According to r²SCAN + SOC, double perovskite Ca2LaNbO6 has a r2SCAN+SOC band gap of 3.81 eV. At the HSE06 level, trigonal NaLiNpBr6 in P-31c shows a calculated Eg^dir of 3.04 eV. According to r²SCAN+rVV10 shifted to the HSE06 gap, rhombohedral CsIn2NpI6 in R3 has an ordinary-ray index of refraction at a wavelength of 589 nm of 2.14 and a refractive index at 589 nm for light polarized along c of 2.15. At the r2SCAN level, MgB2S4 in P21/c shows an avg. Bader vol. (Mg) of 6.2 Å3, an avg. Bader vol. (B) of 3.6 Å3 and an avg. Bader vol. (S) of 27.4 Å3.